Calculated properties

Task: estimate the r²SCAN+rVV10 result for aniline adsorbed on bare Si(100), with buckled dimers (p(2×2)) (coverage 0.85 per nm², intact).
Answer: distortion energy of the surface on adsorption 0.80 eV, E$_{def}$(adsorbate) 2.54 eV, interaction energy of the deformed adsorbate and surface -5.46 eV and dispersion component of the adsorption energy from the nonlocal correlation functional -0.43 eV

Q: What does ωB97M(2)//PBE0-D3(BJ) give for the gas-phase reaction ZnMe(NHMe) → ZnMe + NHMe (remark: not checked against measurements)?
A: The BDE at 298 K is 325.2 kJ/mol.

Task: estimate the transition-state theory on RPBE//r²SCAN+rVV10 result for the etch step CH3F(g) → CH3 (on 1 O) + F (on 2 Hf) (CH3F breaking its C-F bond) on clean (001) facet of m-HfO$_{2}$ (surface area of 1.06 nm² per cell) (remark: not checked against measurements; the surface is metastable, as it has a lower form).
Answer: log10 of the rate per empty site in s⁻¹ for gas-phase reactant at 1 Torr crossing the barrier at 250 °C -10.0 and log10 of the rate per empty site in s⁻¹ for gas-phase reactant at 1 Torr crossing the barrier at 600 °C -5.1

Q: What does r2SCAN give for solute Mg atoms in tantalum disilicide (TaSi$_{2}$) (space group P6$_{2}$22) (Δμ$_{i}$ ≤ 0 and vacancy E$_{f}$ ≥ 0 as the only bounds on the rich limits, no limits from other compounds) (remark: this method missed its lab check)?
A: The equilibrium activation energy for diffusion by the Si vacancy mechanism, relative to its most stable site (Ta-rich limit) is 2.25 eV and the equilibrium activation energy for diffusion by the Si vacancy mechanism, relative to its most stable site (Si-rich limit) is 2.94 eV.